First-principles data

When SmMn6Sn6 in P6/mmm, hexagonal is calculated with DFT (r2SCAN) (remark: 4f moments left out), the log moment slope with log volume is 0.65 and the hydrostatic bulk modulus is 59.9 GPa.

We ran r2SCAN+U on In3MoO7 in P21, monoclinic and found that its log moment slope with log volume is 0.56 and its hydrostatic bulk modulus is 156 GPa.